DFT results

When a neutral Mg vacancy (next to 3 In, 1 Ir, 4 Mg and 3 Pd) in Mg4IrPdIn2 (space group P-6m2) (32-atom cell) is calculated with vdW-DF-cx, the DOS within ~0.4 eV of E_F is 0.436 states/eV per atom.
We ran r²SCAN+D3(BJ) on a neutral La interstitial in La2Y3ScTe6 (space group P-1) (36-atom cell) and found that its DOS within ~0.4 eV of E_F is 0.663 states/eV per atom.
We ran TM on a substitutional calcium impurity (Ca_Ag) (site 2 of 2) in 4H hexagonal Ag (1 in 36) (remark: doubtful) and found that its DOS within ~0.4 eV of E_F is 0.275 states/eV per atom.
When silicon on the gallium site (Si_Ga) in Ga4Mn (space group R-3m, No. 166) (1 in 24) is calculated with DFT-PBEsol, the DOS within ~0.4 eV of E_F is 0.424 states/eV per atom, the net magnetic moment of the simulation cell (spin only) is 0.000 μ_B and the maximum site-projected spin moment is 1.127 μ_B.